{"compound": "Mg2Zr2PdAuIn2", "space_group": "P-4m2", "method": "DFT (LDA)", "remark": "doubtful: it includes the strain energy of another functional's geometry", "mixing enthalpy with respect to F-43m MgZrPdIn and F-43m MgZrAuIn [meV atom⁻¹]": -6.453}